Simulation summary

At the RPBE-D3(0) on r2SCAN+rVV10 geometries level, single F atom on free-standing 1L h-BN with a single B vacancy rimmed by 3 substitutional O atoms (at the penetration transition state) (remark: bonds of the sheet break open) shows a net spin magnetic moment μs of 1 μ_B. At the HSE06 level, an O vacancy with added 2 H near the interface of SiO2 on 4H-SiC(11-20) (0.6 Å into the amorphous SiO2 from interface 1) (remark: one site in one model) shows a total spin magnetic moment (q = -1) of 1 μ_B and a Hirshfeld spin on the main spin-bearing atom, Si, q = -1 of 0.44 μ_B.